When Ru2PbSi (#4) is calculated with GGA-PBE, the electronic density of states near the Fermi level (within about 0.2 eV) is 0.635 states/eV per atom. When TiCr3N2 (#44) (at the lattice parameters of TiMo3N2) is calculated with LAK (remark: doubtful), the electronic density of states near the Fermi level (within about 0.2 eV) is 1.025 states/eV per atom. We ran GGA-PBE on RuCoSi4 (#166) and found that its electronic density of states near the Fermi level (within about 0.2 eV) is 0.327 states/eV per atom. When zirconium disulfide (ZrS2) (#225) is calculated with GGA-PBE (remark: doubtful), the electronic density of states near the Fermi level (within about 0.2 eV) is 0.167 states/eV per atom. We ran DFT-LDA on MnFePt (#156) and found that its electronic density of states near the Fermi level (within about 0.2 eV) is 1.314 states/eV per atom and its average electron speed at the Fermi level is 3.218 10⁵ m/s. When CdAg (Pm-3m) is calculated with WC, the electronic density of states near the Fermi level (within about 0.2 eV) is 0.251 states/eV per atom and the average electron speed at the Fermi level is 15.54 10⁵ m/s. We ran r2SCAN+rVV10 on NbWAsP3 (#8) (at p = 4 GPa) and found that its electronic density of states near the Fermi level (within about 0.2 eV) is 0.370 states/eV per atom. When Cr2CoTl (#225) is calculated with optB86b-vdW, the electronic density of states near the Fermi level (within about 0.2 eV) is 1.556 states/eV per atom, the average electron speed at the Fermi level is 1.814 10⁵ m/s, the spin polarization around the Fermi energy is 51.50 % and the maximum site-projected spin moment is 2.788 μ_B. When SbAgSn2In2 (#187) is calculated with SCAN (remark: doubtful: the k-mesh, or the interpolation on it, may be too coarse), the electronic density of states near the Fermi level (within about 0.2 eV) is 0.360 states/eV per atom. We ran GGA-PBEsol on NiCuGe2 (#58) and found that its electronic density of states near the Fermi level (within about 0.2 eV) is 0.381 states/eV per atom. When a 2D sheet of VSeTe (+0.75% in-plane uniaxial strain perpendicular to the shortest lattice vector) is calculated with GGA-PBE, the electronic density of states near the Fermi level (within about 0.2 eV) is 0.297 states/eV per atom, the spin polarization around the Fermi energy is -18.93 % and the maximum site-projected spin moment is 0.869 μ_B. We ran GGA-PBEsol on BaCoFeAs2 (I-4m2) (-2% biaxial strain in the (001) plane) and found that its electronic density of states near the Fermi level (within about 0.2 eV) is 0.584 states/eV per atom, its strain energy per atom is 7.913 meV/atom and its avg. in-plane stress (+ = tension) is -3.211 GPa. We ran DFT-LDA on MoPt2 (#71) and found that its electronic density of states near the Fermi level (within about 0.2 eV) is 0.606 states/eV per atom and its average electron speed at the Fermi level is 5.324 10⁵ m/s. When Ce2Al2GeSi (Imm2) (+1% uniaxial strain along [001]) is calculated with GGA-PBE (remark: doubtful), the electronic density of states near the Fermi level (within about 0.2 eV) is 2.243 states/eV per atom. When Cu2SnMoSe6 (#146) is calculated with GGA-PBE, the electronic density of states near the Fermi level (within about 0.2 eV) is 0.445 states/eV per atom. We ran GGA-PBE on HfNbCN (#123) and found that its electronic density of states near the Fermi level (within about 0.2 eV) is 0.367 states/eV per atom and its average electron speed at the Fermi level is 7.688 10⁵ m/s. When Na2NiCoAs2 (#115) (-2.25% (110) biaxial strain) is calculated with WC, the electronic density of states near the Fermi level (within about 0.2 eV) is 0.684 states/eV per atom, the spin polarization around the Fermi energy is -3.51 % and the maximum site-projected spin moment is 1.125 μ_B. When Be3PbS2Se2 (#160) is calculated with GGA-PBE, the electronic density of states near the Fermi level (within about 0.2 eV) is 0.149 states/eV per atom. We ran DFT-LDA on MnFePd3Pt3 (#10) (at the lattice parameters of MnFePd3Ni3) and found that its electronic density of states near the Fermi level (within about 0.2 eV) is 0.910 states/eV per atom, its spin polarization around the Fermi energy is -6.96 % and its maximum site-projected spin moment is 3.365 μ_B. We ran DFT-LDA on MnVTe4 (P-6m2) and found that its electronic density of states near the Fermi level (within about 0.2 eV) is 0.579 states/eV per atom, its spin polarization around the Fermi energy is -25.12 % and its maximum site-projected spin moment is 3.285 μ_B. When a sheet of SnMoS4 is calculated with GGA-PBE, the electronic density of states near the Fermi level (within about 0.2 eV) is 0.390 states/eV per atom. We ran WC on InBSb2 (#156) and found that its electronic density of states near the Fermi level (within about 0.2 eV) is 0.260 states/eV per atom and its average electron speed at the Fermi level is 4.899 10⁵ m/s. We ran GGA-PBE on TaRuCo2 (#123) (applied [001]–[110] shear of +1.5%) and found that its electronic density of states near the Fermi level (within about 0.2 eV) is 1.081 states/eV per atom, its average electron speed at the Fermi level is 3.110 10⁵ m/s, its strain energy per atom is 1.557 meV/atom and its stress in shear is 2.581 GPa. We ran r2SCAN+SOC on Pb2CGe (R3m) and found that its electronic density of states near the Fermi level (within about 0.2 eV) is 0.195 states/eV per atom.